We ran rev-vdW-DF2 on WSSe (space group Pnnm) (remark: doubtful) and found that its electron effective mass m* is 0.49 m_0.
When Sn2SSe3 (space group Pmn21) is calculated with rev-vdW-DF2 (remark: doubtful), the electron effective mass m* is 0.27 m_0.
We ran HSE12 on InRhF6 (space group C2/m) (remark: doubtful) and found that its electron effective mass m* is 1.51 m_0.
We ran vdW-DF on Sr6Si2SO (space group C2/m) and found that its electron effective mass m* is 0.18 m_0.
We ran PBEsol on Al2SiSe (space group I-42d) and found that its electron effective mass m* is 0.35 m_0.
We ran HLE17 on YAsS4 (space group P-1) and found that its electron effective mass m* is 1.15 m_0.
We ran r²SCAN+SOC on CsLiCdTe2 (space group I-4m2) and found that its electron effective mass m* is 0.20 m_0.
We ran PBEsol on Bi3SbSe6 (space group P21/m) and found that its electron effective mass m* is 0.17 m_0.
When a sheet of ScSiSe3 (space group R-3) (2 layers) is calculated with HSE06+D3(BJ), the electron effective mass m* is 0.49 m_0.
We ran HSE06+D3(BJ) on a two-dimensional crystal of Bi5SbS2Te7 (space group Cm) (2 monolayers) and found that its electron effective mass m* is 0.18 m_0.
When Zn2HgBiI3 (space group Pm) is calculated with r2SCAN, the electron effective mass m* is 0.12 m_0.
We ran PBEsol on Rb2KCoH6 (space group Fm-3m) and found that its electron effective mass m* is 0.78 m_0.